{"compound": "Ge3Hf3N8", "space_group": "Pm", "method": "PET-OMat-S (machine-learned potential)", "heat of formation [eV atom⁻¹]": -0.77}